r2SCAN run on HfZr4 in P-6m2, neutral Zr-on-Hf antisite, 40-atom cell finished: mean outward relaxation of the nearest neighbours around the defect = 0.006 Å, largest displacement magnitude among host-lattice atoms = 0.013 Å
PBE run on Pb3SiGe2C6 in P31m, trigonal, V_Pb⁰, supercell of 36 atoms finished: mean outward relaxation of the nearest neighbours around the defect = -0.039 Å, largest displacement magnitude among host-lattice atoms = 0.190 Å
PBE run on Ti5ZrN6 in C2/m, monoclinic, Zr_Ti⁰ (site 1 of 3), supercell of 24 atoms finished: mean outward relaxation of the nearest neighbours around the defect = 0.061 Å, largest displacement magnitude among host-lattice atoms = 0.064 Å
r2SCAN run on Nb2CP MAX phase, V_P⁰, supercell of 32 atoms finished: mean outward relaxation of the nearest neighbours around the defect = 0.038 Å, largest displacement magnitude among host-lattice atoms = 0.051 Å
PBE run on InPdLi2 in F-43m, cubic, V_Li⁰ (next to 4 In and 4 Li), supercell of 32 atoms finished: mean outward relaxation of the nearest neighbours around the defect = -0.137 Å, largest displacement magnitude among host-lattice atoms = 0.156 Å
PBE run on NiCoFe in I4mm, tetragonal, V_Ni⁰, supercell of 27 atoms finished: mean outward relaxation of the nearest neighbours around the defect = -0.026 Å, largest displacement magnitude among host-lattice atoms = 0.062 Å
PBE run on ordered In0.25Ga0.25Al0.5N in Pm, monoclinic, Al_Ga⁰, supercell of 32 atoms finished: mean outward relaxation of the nearest neighbours around the defect = -0.055 Å, largest displacement magnitude among host-lattice atoms = 0.061 Å
r2SCAN run on ordered Mg0.5Hg0.25Zn0.25O in P4/mmm, tetragonal, Zn_Mg⁰, supercell of 32 atoms finished: mean outward relaxation of the nearest neighbours around the defect = 0.015 Å, largest displacement magnitude among host-lattice atoms = 0.184 Å
PBE run on MoTiN in P31m, trigonal, V_N⁰ (site 1 of 2), supercell of 27 atoms finished: mean outward relaxation of the nearest neighbours around the defect = 0.016 Å, largest displacement magnitude among host-lattice atoms = 0.031 Å
r2SCAN run on W2MoSi6 in C222, neutral Si-on-W antisite, 36-atom cell finished: mean outward relaxation of the nearest neighbours around the defect = -0.021 Å, largest displacement magnitude among host-lattice atoms = 0.113 Å
PBEsol run on Zn2CdBeS4 in P3m1, trigonal, Zn_Cd⁰, supercell of 32 atoms finished: mean outward relaxation of the nearest neighbours around the defect = -0.138 Å, largest displacement magnitude among host-lattice atoms = 0.202 Å
PBE run on Ta3Al5 in P4/mmm, neutral Ta vacancy (site 3 of 3), 32-atom cell finished: mean outward relaxation of the nearest neighbours around the defect = -0.053 Å, largest displacement magnitude among host-lattice atoms = 0.063 Å